Calculated properties

- gaseous HfCl3(OEt)⁻, doublet, anion of: trichloro(ethoxo)hafnium: ωB97X-D3(BJ) minimum Hf–Cl distance between central atom and ligand 2.447 Å, longest center-to-ligand Hf–Cl distance 2.453 Å, internuclear separation R(Hf–O) 1.941 Å, smallest angle between two Hf–Cl bonds at the same Hf atom 93 degrees, maximum Cl–Hf–Cl valence angle 147 degrees, minimum bond angle θ(Cl–Hf–O) 95 degrees
- gaseous HfCl4⁺, doublet, cation of: hafnium tetrachloride: ωB97X-D3(BJ) minimum Hf–Cl distance between central atom and ligand 2.267 Å, longest center-to-ligand Hf–Cl distance 2.397 Å, smallest angle between two Hf–Cl bonds at the same Hf atom 68 degrees, maximum Cl–Hf–Cl valence angle 116 degrees
- gaseous HfCl4(NH2Me): PBE0-D3(BJ) shortest Hf-Cl distance, centre to ligand 2.336 Å, longest Hf–Cl distance from central atom to ligand 2.346 Å, Hf-L bond length (L bound through N) 2.390 Å, IAO charge on the central Hf 1.23 e, central-atom Hf charge from Bader charge analysis 2.48 e
- gaseous HfCl3(acac), acac: acetylacetonato: PBE0-D3(BJ) shortest Hf-Cl distance, centre to ligand 2.334 Å, longest Hf–Cl distance from central atom to ligand 2.358 Å, shortest Hf-O distance, centre to ligand 2.047 Å, longest Hf–O distance from central atom to ligand 2.115 Å, IAO charge on the central Hf 1.37 e, central-atom Hf charge from Bader charge analysis 2.57 e
- gaseous HfCl4(OH2), name: aquatetrachlorohafnium: ωB97X-D3(BJ) minimum Hf–Cl distance between central atom and ligand 2.328 Å, longest center-to-ligand Hf–Cl distance 2.363 Å, internuclear separation R(Hf–O) 2.352 Å, smallest angle between two Hf–Cl bonds at the same Hf atom 98 degrees, maximum Cl–Hf–Cl valence angle 123 degrees, minimum bond angle θ(Cl–Hf–O) 78 degrees
- gaseous HfCl3(NHEt): PBE0-D3(BJ) shortest Hf-Cl distance, centre to ligand 2.320 Å, longest Hf–Cl distance from central atom to ligand 2.331 Å, Hf-L bond length (L bound through N) 1.971 Å, IAO charge on the central Hf 1.28 e, central-atom Hf charge from Bader charge analysis 2.43 e
- gaseous HfCl4(OMe2)⁻, doublet, anion of: tetrachloro(dimethyl ether)hafnium: ωB97X-D3(BJ) minimum Hf–Cl distance between central atom and ligand 2.417 Å, longest center-to-ligand Hf–Cl distance 2.469 Å, internuclear separation R(Hf–O) 2.429 Å, smallest angle between two Hf–Cl bonds at the same Hf atom 93 degrees, maximum Cl–Hf–Cl valence angle 149 degrees, minimum bond angle θ(Cl–Hf–O) 79 degrees
- gaseous HfCl3(NEt2), name: trichloro(diethylamido)hafnium: ωB97X-D3(BJ) minimum Hf–Cl distance between central atom and ligand 2.338 Å, longest center-to-ligand Hf–Cl distance 2.352 Å, internuclear separation R(Hf–N) 1.971 Å, smallest angle between two Hf–Cl bonds at the same Hf atom 111 degrees, maximum Cl–Hf–Cl valence angle 112 degrees, minimum bond angle θ(Cl–Hf–N) 107 degrees
- gaseous HfCl3(OSiH3)⁻, doublet, anion of: trichloro(siloxo)hafnium: ωB97X-D3(BJ) minimum Hf–Cl distance between central atom and ligand 2.433 Å, longest center-to-ligand Hf–Cl distance 2.439 Å, internuclear separation R(Hf–O) 1.984 Å, smallest angle between two Hf–Cl bonds at the same Hf atom 95 degrees, maximum Cl–Hf–Cl valence angle 147 degrees, minimum bond angle θ(Cl–Hf–O) 93 degrees
- gaseous HfCl4(py)⁺, doublet, cation of: tetrachloro(pyridine)hafnium: ωB97X-D3(BJ) minimum Hf–Cl distance between central atom and ligand 2.294 Å, longest center-to-ligand Hf–Cl distance 2.468 Å, internuclear separation R(Hf–N) 2.244 Å, smallest angle between two Hf–Cl bonds at the same Hf atom 63 degrees, maximum Cl–Hf–Cl valence angle 125 degrees, minimum bond angle θ(Cl–Hf–N) 84 degrees
- gaseous HfCl4(AsH3)⁺, doublet, cation of: (arsine)tetrachlorohafnium: ωB97X-D3(BJ) minimum Hf–Cl distance between central atom and ligand 2.284 Å, longest center-to-ligand Hf–Cl distance 2.333 Å, internuclear separation R(Hf–As) 3.171 Å, minimum bond angle θ(As–Hf–Cl) 66 degrees, largest ∠As–Hf–Cl 180 degrees, smallest angle between two Hf–Cl bonds at the same Hf atom 104 degrees
- gaseous HfCl3(dmp)⁺, doublet, cation of: trichloro(3-dimethylaminopropyl)hafnium: ωB97X-D3(BJ) minimum Hf–Cl distance between central atom and ligand 2.302 Å, longest center-to-ligand Hf–Cl distance 2.309 Å, Hf–C distance (center to ligand) 2.770 Å, internuclear separation R(Hf–N) 2.261 Å, minimum bond angle θ(C–Hf–Cl) 78 degrees, largest ∠C–Hf–Cl 165 degrees
- gaseous HfCl4(CO): PBE0-D3(BJ) shortest Hf-Cl distance, centre to ligand 2.313 Å, longest Hf–Cl distance from central atom to ligand 2.329 Å, Hf-L bond length (L bound through C) 2.542 Å, IAO charge on the central Hf 1.16 e, central-atom Hf charge from Bader charge analysis 2.45 e